r2SCAN predicts that tetragonal Zr₂TaIn in P4/mmm has a ρ0λ within the basal plane of 9.003 10⁻¹⁶ Ω m² and a ρλ figure of merit for c-axis transport of 24.57 10⁻¹⁶ Ω m².
r2SCAN predicts that tetragonal MgAuCu₂ in I4/mmm has a ρ0λ within the basal plane of 9.070 10⁻¹⁶ Ω m² and a ρλ figure of merit for c-axis transport of 7.132 10⁻¹⁶ Ω m².
r2SCAN predicts that Pt2CuAl in P4/mmm has a ρ0λ within the basal plane of 24.46 10⁻¹⁶ Ω m² and a ρλ figure of merit for c-axis transport of 15.75 10⁻¹⁶ Ω m².
r2SCAN gives NbRhAu in I4mm a ρ0λ within the basal plane of 13.49 10⁻¹⁶ Ω m² and a ρλ figure of merit for c-axis transport of 12.95 10⁻¹⁶ Ω m².
r2SCAN gives tetragonal Ti₂GaSn in I4̄m2 a ρ0λ within the basal plane of 14.45 10⁻¹⁶ Ω m² and a ρλ figure of merit for c-axis transport of 15.05 10⁻¹⁶ Ω m².
PBEsol gives W2P3 in P-6m2 a ρ0λ within the basal plane of 20.14 10⁻¹⁶ Ω m², a ν (Hill average) of 0.283, an aggregate compressional wave velocity VP of 5.703 km s⁻¹, a speed of sound (shear waves, polycrystal) of 3.137 km s⁻¹ and a θD from the mean sound velocity of 418.6 K.
LAK gives hexagonal RuPt in P6̄m2 a ρ0λ within the basal plane of 5.698 10⁻¹⁶ Ω m² and a ρλ figure of merit for c-axis transport of 5.515 10⁻¹⁶ Ω m².
PBEsol gives tetragonal MgHfZn in P4/nmm a ρ0λ within the basal plane of 11.69 10⁻¹⁶ Ω m², a ρλ figure of merit for c-axis transport of 18.04 10⁻¹⁶ Ω m², a ν (Hill average) of 0.267, an aggregate compressional wave velocity VP of 3.959 km s⁻¹, a speed of sound (shear waves, polycrystal) of 2.232 km s⁻¹ and a θD from the mean sound velocity of 277.9 K.
TM gives WRuAl in I4mm a ρ0λ within the basal plane of 12.88 10⁻¹⁶ Ω m² and a ρλ figure of merit for c-axis transport of 10.73 10⁻¹⁶ Ω m².
r2SCAN predicts that SnGe in P-3m1 (at 4 GPa) has a ρ0λ within the basal plane of 42.17 10⁻¹⁶ Ω m².
r2SCAN gives rhombohedral VMoC₂ in R3m (keeping the TiMoC₂ lattice) a ρ0λ within the basal plane of 13.14 10⁻¹⁶ Ω m² and a ρλ figure of merit for c-axis transport of 7.653 10⁻¹⁶ Ω m².
PBEsol gives tetragonal YGaAl₂ in P4/mmm a ρ0λ within the basal plane of 11.98 10⁻¹⁶ Ω m², a ρλ figure of merit for c-axis transport of 11.35 10⁻¹⁶ Ω m², a ν (Hill average) of 0.208, an aggregate compressional wave velocity VP of 5.690 km s⁻¹, a speed of sound (shear waves, polycrystal) of 3.456 km s⁻¹ and a θD from the mean sound velocity of 428.5 K.
PBEsol gives Sc2ZrGaO in P4/mmm a ρ0λ within the basal plane of 12.41 10⁻¹⁶ Ω m², a ρλ figure of merit for c-axis transport of 16.48 10⁻¹⁶ Ω m², a ν (Hill average) of 0.293, an aggregate compressional wave velocity VP of 6.155 km s⁻¹, a speed of sound (shear waves, polycrystal) of 3.329 km s⁻¹ and a θD from the mean sound velocity of 437.3 K.
PBEsol gives trigonal LaYPd₂Ga₂ in P3̄m1 a ρ0λ within the basal plane of 13.44 10⁻¹⁶ Ω m², a ρλ figure of merit for c-axis transport of 12.77 10⁻¹⁶ Ω m², a ν (Hill average) of 0.382, an aggregate compressional wave velocity VP of 3.848 km s⁻¹, a speed of sound (shear waves, polycrystal) of 1.682 km s⁻¹ and a θD from the mean sound velocity of 206.6 K.
r2SCAN gives tetragonal HfNiAg in I4mm a ρ0λ within the basal plane of 14.40 10⁻¹⁶ Ω m² and a ρλ figure of merit for c-axis transport of 21.07 10⁻¹⁶ Ω m².
PBEsol gives Ba2SrCaAu in P4/mmm a ρ0λ within the basal plane of 34.72 10⁻¹⁶ Ω m², a ρλ figure of merit for c-axis transport of 32.08 10⁻¹⁶ Ω m², a ν (Hill average) of 0.286, an aggregate compressional wave velocity VP of 2.763 km s⁻¹, a speed of sound (shear waves, polycrystal) of 1.513 km s⁻¹ and a θD from the mean sound velocity of 139.2 K.